Simulation summary

- indium gallium aluminum antimonide In2Ga3AlSb6 (space group Pmm2), substitutional Te impurity at the Sb site (Te_Sb) (site 2 of 4), 1 of 12 replaced: SevenNet-0 (machine-learned potential) substitution energy -0.38 eV
- HgZn3S4 (space group Pm), Sb substituting for S (site 3 of 4), under +2% of biaxial strain in the (010) plane ({11-20} on the underlying hexagonal axes), 1 in 16: PET-OMat-S (machine-learned potential) substitution energy 2.58 eV
- alpha-Si3N4, substitutional Al impurity at the Si site (Al_Si) (site 1 of 2), 1 of 12 replaced: MACE-MPA-0+D3(BJ) (machine-learned potential) substitution energy 0.90 eV
- ordered PbS0.5Se0.5 (space group Pmmn), substitutional N impurity at the Se site (N_Se), 1 of 8 replaced: DFT (PBE) (remark: doubtful) substitution energy 3.40 eV
- ZnCd3Se2Te2 (space group P3m1), In substituting for Cd (next to 4 Te), 1 in 12: DFT (PBE) substitution energy 0.68 eV
- ordered GaAs0.25P0.25Sb0.5 (space group Pm), substitutional Se impurity at the P site (Se_P), 1 of 4 replaced: r2SCAN+D4 (remark: doubtful: it includes the strain energy of another functional's geometry) substitution energy 0.45 eV
- Ru4GeSi3 (space group R3), In substituting for Ge, 1 in 4: DFT (PBEsol) substitution energy 1.60 eV
- SnGe5N8 (space group R-3m), O substituting for N (next to 4 Ge), 1 in 16: PBE+D3 (remark: doubtful: it includes the strain energy of another functional's geometry) substitution energy -1.63 eV
- rhenium molybdenum oxide Re3MoO12 (space group P4/mmm), substitutional F impurity at the O site (F_O) (site 4 of 4), 1 of 24 replaced: r2SCAN meta-GGA substitution energy -1.08 eV
- bcc W, substitutional Hf atom (Hf_W), 1 of 32 replaced: PET-MAD-S 1.6 (machine-learned potential) substitution energy -0.21 eV
- ordered Sn1.5Si1.5N4 (space group P-6), substitutional Ga impurity at the Si site (Ga_Si), 1 of 6 replaced: r2SCAN meta-GGA substitution energy 3.17 eV
- 1T-TaS2, substitutional Br impurity at the S site (Br_S), 1 of 18 replaced: DFT-LDA (remark: doubtful: it includes the strain energy of another functional's geometry) substitution energy -0.35 eV
- ordered In0.5Ga0.5AlO3 (space group Cm), substitutional Cd impurity at the Al site (Cd_Al) (6-fold site), 1 of 6 replaced: PET-OMat-S (machine-learned potential) substitution energy 5.88 eV
- rock-salt ZrN (space group Fm-3m), substitutional S impurity at the N site (S_N), 1 of 16 replaced: DFT (PBEsol) substitution energy 2.38 eV
- Pt-Ni-Al compound PtNiAl2 (space group I4/mmm), substitutional Ga impurity at the Pt site (Ga_Pt), 1 of 8 replaced: r2SCAN+SOC (remark: doubtful: it includes the strain energy of another functional's geometry) substitution energy 2.52 eV
- cadmium aluminum telluride CdAl2Te4 (space group I41/amd), substitutional Ag impurity at the Cd site (Ag_Cd), 1 of 4 replaced: PW91 (remark: doubtful: it includes the strain energy of another functional's geometry) substitution energy 0.92 eV
- Zr3CN2 (space group P-3m1), Sn substituting for Zr (next to 3 C and 3 N), 1 in 12: SevenNet-0 (machine-learned potential) substitution energy 4.85 eV
- Si5C (space group I-4m2), B substituting for C, 1 in 5: LAK (remark: doubtful: it includes the strain energy of another functional's geometry) substitution energy -0.53 eV
- A15 V3Ge (space group Pm-3n), Ga substituting for Ge, 1 in 8: r2SCAN+D3(BJ)-ATM substitution energy 0.74 eV
- 2H-WSe2, substitutional S impurity at the Se site (S_Se), 1 of 16 replaced: PET-OMat-S+D3(BJ) (machine-learned potential) substitution energy -0.58 eV
- magnesium yttrium carbide MgY2C2 (space group P-6m2), substitutional In impurity at the Mg site (In_Mg), 1 of 7 replaced: r2SCAN meta-GGA (remark: doubtful: it includes the strain energy of another functional's geometry) substitution energy -0.10 eV
- ordered Si0.5Ge0.5 (space group Pmm2), substitutional Sb impurity at the Ge site (Sb_Ge) (site 3 of 4), 1 of 12 replaced: DFT (PBE) (remark: doubtful: it includes the strain energy of another functional's geometry) substitution energy 0.88 eV
- gallium aluminum nitride GaAl2N3 (space group P3m1), substitutional In impurity at the Ga site (In_Ga) (site 2 of 2), 1 of 8 replaced: DFT (PBE) substitution energy 1.85 eV
- ordered W0.5Mo0.5STe (space group P-6m2), substitutional Ta impurity at the Mo site (Ta_Mo), 1 of 4 replaced: PET-OMat-S+D3(BJ) (machine-learned potential) substitution energy -1.20 eV